Simulation summary

## the reaction (CH3)2NNH2* → N(CH3)2* + NH2* on Rh(111) precovered with 3.0 CH2CHCH2 per nm², 1.01 nm² cell
harmonic transition-state theory on optB88-vdW//rev-vdW-DF2 results
remark: the same calculation in rev-vdW-DF2 missed its lab check on clean surfaces' barriers; may be too fast, as any rise to the separated fragments isn't counted
log10 of the forward rate coefficient in s⁻¹ at 200 °C: 10.4
log10 of the forward rate coefficient in s⁻¹ at 300 °C: 11.0
log10 of the forward rate coefficient in s⁻¹ at 400 °C: 11.4

## reaction Ir(C2H4)2(Cp)* → Ir(C2H4)(Cp)* + C2H4* on Ir(211) precovered with 5.5 H per nm², 1.82 nm² surface supercell
harmonic transition-state theory on rev-vdW-DF2 results
remark: this method missed its lab check on clean surfaces' barriers; an adsorbate's ring lies on the surface, and has nearly left its metal; may be too fast, as any rise to the separated fragments isn't counted
log10 of the forward rate coefficient in s⁻¹ at 200 °C: 9.0
log10 of the forward rate coefficient in s⁻¹ at 300 °C: 9.7
log10 of the forward rate coefficient in s⁻¹ at 400 °C: 10.2

## the reaction Ti(C6H6)2* → Ti(C6H6)* + C6H6* on Si-terminated C54-TiSi2(111) precovered with 1.7 C6H6 per nm², 1.82 nm² cell
harmonic transition-state theory on RPBE//rev-vdW-DF2 results
remark: the path may rise further; only an estimate, as no saddle converged; may be too fast, as any rise to the separated fragments isn't counted; the reactant is unbound in this method, so this means little
log10 of the forward rate coefficient in s⁻¹ at 200 °C: 5.5
log10 of the forward rate coefficient in s⁻¹ at 300 °C: 6.9
log10 of the forward rate coefficient in s⁻¹ at 400 °C: 7.9

## Ni(CO)* → Ni* + CO* step on aluminum-terminated NiAl(100)
harmonic transition-state theory on rev-vdW-DF2 results
remark: this method missed its lab check on barriers; the barrier may be too low, as DFT didn't follow the whole path
log10 of the forward rate coefficient in s⁻¹ at 200 °C: 1.2
log10 of the forward rate coefficient in s⁻¹ at 300 °C: 3.2
log10 of the forward rate coefficient in s⁻¹ at 400 °C: 4.7
300 °C reverse rate constant per site at unit coverages, log10(k/s⁻¹): 6.1

## the reaction Al(CH3)F2* → Al(CH3)F* + F* on Al-terminated D023-ZrAl3(110)
harmonic transition-state theory on rev-vdW-DF2 results
remark: this method missed its lab check on barriers
log10 of the forward rate coefficient in s⁻¹ at 200 °C: 8.7
log10 of the forward rate coefficient in s⁻¹ at 300 °C: 9.5
log10 of the forward rate coefficient in s⁻¹ at 400 °C: 10.1
300 °C reverse rate constant per site at unit coverages, log10(k/s⁻¹): 10.9
log10 of the fraction of gas-phase collisions with the surface that lead to reaction at 300 °C: 0.0

## reaction Ru(PhEt)(chd)* → Ru(cyclo[CH2CHCHCHCHCH])(PhEt)* + H* on Ru(10-15) precovered with 11.8 H per nm², 1.69 nm² cell, PhEt: ethylbenzene, chd: 1,3-cyclohexadiene
harmonic transition-state theory on RPBE//rev-vdW-DF2 results
remark: an adsorbate's ring lies on the surface, and has nearly left its metal; the barrier may be too low, as DFT didn't follow the whole path; may be too fast, as any rise to the separated fragments isn't counted
log10 of the forward rate coefficient in s⁻¹ at 200 °C: 7.6
log10 of the forward rate coefficient in s⁻¹ at 300 °C: 8.4
log10 of the forward rate coefficient in s⁻¹ at 400 °C: 9.1

## the reaction MoOBr* → MoBr* + O* on Si-terminated Mo5Si3(110)
harmonic transition-state theory on optB88-vdW//rev-vdW-DF2 results
remark: the same calculation in rev-vdW-DF2 missed its lab check on barriers; the saddle has no imaginary mode on a rigid slab
log10 of the forward rate coefficient in s⁻¹ at 200 °C: 9.4
log10 of the forward rate coefficient in s⁻¹ at 300 °C: 10.1
log10 of the forward rate coefficient in s⁻¹ at 400 °C: 10.5
300 °C reverse rate constant per site at unit coverages, log10(k/s⁻¹): 9.4

## CH3CH(a) → CH3C(a) + H(a) on RuAl(110)-Al/Ru
harmonic transition-state theory on optB88-vdW//rev-vdW-DF2 results
remark: the same calculation in rev-vdW-DF2 missed its lab check on barriers; the saddle is mainly another motion than the bond's breaking
log10 of the forward rate coefficient in s⁻¹ at 200 °C: 12.5
log10 of the forward rate coefficient in s⁻¹ at 300 °C: 12.7
log10 of the forward rate coefficient in s⁻¹ at 400 °C: 12.9
300 °C reverse rate constant per site at unit coverages, log10(k/s⁻¹): 3.6

## reaction Al(EtCp)(CH3)2* → Al(EtCp)(CH3)* + CH3* on Al-terminated Ni2Al3(10-11)
harmonic transition-state theory on RPBE//rev-vdW-DF2 results
remark: an adsorbate's ring lies on the surface, and has nearly left its metal; the saddle has no imaginary mode on a rigid slab; the saddle is mainly another motion than the bond's breaking; further bonds break past the saddle
log10 of the forward rate coefficient in s⁻¹ at 200 °C: 10.1
log10 of the forward rate coefficient in s⁻¹ at 300 °C: 10.4
log10 of the forward rate coefficient in s⁻¹ at 400 °C: 10.7
300 °C reverse rate constant per site at unit coverages, log10(k/s⁻¹): 8.5

## reaction Al(dmap)I* → Al(dmap)* + I* on Al/Cu-terminated θ-CuAl2(101), dmap: 1-dimethylamino-2-propoxide
harmonic transition-state theory on rev-vdW-DF2 results
remark: this method missed its lab check on barriers
log10 of the forward rate coefficient in s⁻¹ at 200 °C: 9.9
log10 of the forward rate coefficient in s⁻¹ at 300 °C: 10.4
log10 of the forward rate coefficient in s⁻¹ at 400 °C: 10.7
300 °C reverse rate constant per site at unit coverages, log10(k/s⁻¹): 9.9

## the reaction SiCl3OCH(CH2N(CH3)2)(CH3)* → SiCl2OCH(CH2N(CH3)2)(CH3)* + Cl* on Ni/Si-terminated NiSi(010) (axes b < a < c)
harmonic transition-state theory on RPBE//rev-vdW-DF2 results
remark: the surface itself rearranges; it probably has a faster way to split; may include a sideways shift of the top layer, which this method favours; DFT didn't follow the whole path
log10 of the forward rate coefficient in s⁻¹ at 200 °C: 1.3
log10 of the forward rate coefficient in s⁻¹ at 300 °C: 3.3
log10 of the forward rate coefficient in s⁻¹ at 400 °C: 4.6
300 °C reverse rate constant per site at unit coverages, log10(k/s⁻¹): -3.4

## H abstraction from Si2H6* forming SiH3SiH2* and H* on Mo(110) functionalized with 2.3 acac per nm², 1.75 nm² cell, acac: acetylacetonate
harmonic transition-state theory on RPBE//rev-vdW-DF2 results
remark: it may split as it lands; the layer has a lower arrangement that the search missed; further bonds break past the saddle
log10 of the forward rate coefficient in s⁻¹ at 200 °C: 13.0
log10 of the forward rate coefficient in s⁻¹ at 300 °C: 13.0
log10 of the forward rate coefficient in s⁻¹ at 400 °C: 13.1

## the reaction Ir(C2H4)2(Cp)* + H* → Ir(C2H4)2* + CpH* on Si-terminated IrSi(011) (axes b < a < c)
harmonic transition-state theory on r²SCAN+rVV10//rev-vdW-DF2 results
remark: the same calculation in rev-vdW-DF2 missed its lab check on barriers; the path may rise further; the barrier may be far too high, as the path may not begin at the reactant's lowest pose; only an estimate, as no saddle converged
lg(kf/s⁻¹) at 200 °C, site-normalised, unit coverages: -5.9
lg(kf/s⁻¹) at 300 °C, site-normalised, unit coverages: -2.2
lg(kf/s⁻¹) at 400 °C, site-normalised, unit coverages: 0.4
300 °C reverse rate constant per site at unit coverages, log10(k/s⁻¹): -17.8

## reaction Hf(CH3)2Cp2* → Hf(cyclo[CCHCHCHCH])(CH3)2(Cp)* + H* on Hf/N-terminated HfN(100)
harmonic transition-state theory on RPBE//rev-vdW-DF2 results
remark: an adsorbed state has a lower form, perhaps behind a barrier; the saddle has no imaginary mode on a rigid slab; the reactant is unbound in this method, so this means little
log10 of the forward rate coefficient in s⁻¹ at 200 °C: 2.7
log10 of the forward rate coefficient in s⁻¹ at 300 °C: 4.1
log10 of the forward rate coefficient in s⁻¹ at 400 °C: 5.2

## the reaction Co(acac)3* → Co(CH3C(O)CHC(CH2)O)(acac)2* + H* on Si-terminated CoSi2(111) precovered with 6.1 Co per nm², 1.49 nm² cell, acac: acetylacetonate
harmonic transition-state theory on optB88-vdW//rev-vdW-DF2 results
remark: the same calculation in rev-vdW-DF2 missed its lab check on clean surfaces' barriers; the barrier may be too high, as the path starts above the reactants' lowest state; may be too fast, as any rise to the separated fragments isn't counted
log10 of the forward rate coefficient in s⁻¹ at 200 °C: 6.2
log10 of the forward rate coefficient in s⁻¹ at 300 °C: 7.3
log10 of the forward rate coefficient in s⁻¹ at 400 °C: 8.1
log10 of the fraction of gas-phase collisions with the surface that lead to reaction at 300 °C: 0.0

## reaction HfI4* + Si* → HfI3* + SiI* on Si-terminated HfSi(210) (axes b < c < a)
harmonic transition-state theory on r²SCAN+rVV10//rev-vdW-DF2 results
remark: the same calculation in rev-vdW-DF2 missed its lab check on barriers
lg(kf/s⁻¹) at 200 °C, site-normalised, unit coverages: 5.4
lg(kf/s⁻¹) at 300 °C, site-normalised, unit coverages: 6.5
lg(kf/s⁻¹) at 400 °C, site-normalised, unit coverages: 7.4
300 °C reverse rate constant per site at unit coverages, log10(k/s⁻¹): 10.8

## the reaction Cu(cyclo[CH2CH2CHCHCH2CHCHCH])(hfac)* → Cu(hfac)* + cyclo[CH2CH2CHCHCH2CHCHCH]* on Al/Cu-terminated η2-CuAl(001) (axes b < c < a), hfac: hexafluoroacetylacetonate
harmonic transition-state theory on rev-vdW-DF2 results
remark: this method missed its lab check on barriers; close to its periodic image, so may depend on the cell's size; no saddle, and the path may rise further
log10 of the forward rate coefficient in s⁻¹ at 200 °C: 10.4
log10 of the forward rate coefficient in s⁻¹ at 300 °C: 10.8
log10 of the forward rate coefficient in s⁻¹ at 400 °C: 11.0